According to DFT-r2SCAN, In2O3 (Ia-3) with B on 3.12% of the In sites (9.5×10²⁰ cm⁻³) (periodic array of neutral dopants, site beside 6 O, at the undoped r2SCAN lattice, site symmetry 1, no spin-orbit coupling) (remark: the same calculation in HSE06 missed its lab check; another form is close in energy, and other methods may prefer it; other states lie between the host-like edges) has a calculated change in the band gap on doping (between the host-like band edges) of 0.016 eV.

According to DFT-r2SCAN, cubic BN (F-43m) with Ge on 3.12% of the B sites (2.7×10²¹ cm⁻³) (periodic array of neutral dopants, at the undoped r2SCAN lattice, no spin-orbit coupling) (remark: the same calculation in HSE06 missed its lab check) has a calculated change in the band gap on doping (between the host-like band edges) of -0.155 eV.

At the TASK on r²SCAN geometries level, InP (F-43m) with F on 3.12% of the P sites (6.1×10²⁰ cm⁻³) (periodic array of neutral dopants, at the undoped r2SCAN+rVV10 lattice, site symmetry mm2, no spin-orbit coupling) (remark: not checked against measurements; another form is close in energy, and other methods may prefer it; other states lie between the host-like edges) shows a calculated change in the band gap on doping (between the host-like band edges) of 0.166 eV.

According to HSE06 on r²SCAN geometries, InGaZnO4 (space group R3m) doped with 1.4×10²¹ cm⁻³ V on 11.1% of the Ga sites (crystal with separate Ga and Zn layers, neutral dopants in a periodic supercell, undoped r2SCAN lattice parameters, Cs site symmetry, without SOC) (remark: not checked against measurements; another form is close in energy, and other methods may prefer it; other states lie between the host-like edges) has a calculated change in the band gap on doping (between the host-like band edges) of 0.082 eV and a calculated gap between the doped cell's filled and empty bands (at the sampled k-points) of 1.539 eV.

According to DFT-r2SCAN, α-Ga2O3 (R-3c) with Ta on 6.25% of the Ga sites (2.6×10²¹ cm⁻³) (periodic array of neutral dopants, at the undoped r2SCAN lattice, no spin-orbit coupling) (remark: the same calculation in HSE06 missed its lab check; dopant states pin the Fermi level, so the carrier count is an estimate) has a calculated change in the band gap on doping (between the host-like band edges) of 0.253 eV.

According to TASK on r²SCAN geometries, heavily doped Ge (Fd-3m) with Se substituting for 1.56% of the host atoms (6.8×10²⁰ cm⁻³) (regularly spaced neutral dopants, constrained to the pristine r2SCAN cell, no SO coupling, CBM assigned to the L point) (remark: not checked against measurements; the band edge that is followed isn't the host's outermost in this method; its carriers are neither clearly free nor bound) has a calculated change in the band gap on doping (between the host-like band edges) of -0.022 eV.

According to HSE06 on r²SCAN geometries, heavily antimony-doped AlN (P63mc, 2.78% of the nitrogen replaced, 1.3×10²¹ dopant atoms/cm³) (neutral dopants on a regular lattice, r2SCAN cell of the dopant-free crystal, SOC off) (remark: this method missed its lab check; other states lie between the host-like edges) has a calculated change in the band gap on doping (between the host-like band edges) of 0.074 eV.

According to DFT-r2SCAN, F-43m GaAs containing 3.4×10²⁰ cm⁻³ of Sb_As defects (1.56% of As sites) (neutral dopants on a regular lattice, r2SCAN cell of the dopant-free crystal, SOC off) (remark: the same calculation in HSE06 missed its lab check) has a calculated change in the band gap on doping (between the host-like band edges) of -0.004 eV.

According to DFT-r2SCAN, InGaZnO4:B (R3m) at a doping concentration of 7.7×10²⁰ cm⁻³ (6.25% of In replaced) (Ga and Zn each in their own layers, supercell of neutral dopants, lattice constants from undoped r2SCAN, 3m dopant site, SOC not included) (remark: the same calculation in HSE06 missed its lab check; another form is close in energy, and other methods may prefer it) has a calculated change in the band gap on doping (between the host-like band edges) of -0.022 eV.

At the TASK on r²SCAN geometries level, InN (P63mc) with O on 6.25% of the N sites (2.0×10²¹ cm⁻³) (periodic array of neutral dopants, at the undoped r2SCAN lattice, no spin-orbit coupling) (remark: the same calculation in HSE06 missed its lab check) shows a calculated change in the band gap on doping (between the host-like band edges) of -0.220 eV.

At the DFT-r2SCAN level, F-43m AlSb containing 5.4×10²⁰ cm⁻³ of Te_Sb defects (3.12% of Sb sites) (regular array of uncharged dopant atoms, r2SCAN+rVV10-optimized cell of the undoped host, spin-orbit effects omitted) (remark: the same calculation in HSE06 missed its lab check) shows a calculated change in the band gap on doping (between the host-like band edges) of 0.002 eV.

At the DFT-r2SCAN level, ZnTe (F-43m) with Li on 1.56% of the Zn sites (2.8×10²⁰ cm⁻³) (periodic array of neutral dopants, at the undoped r2SCAN+rVV10 lattice, no spin-orbit coupling) (remark: the same calculation in HSE06 missed its lab check) shows a calculated change in the band gap on doping (between the host-like band edges) of 0.005 eV.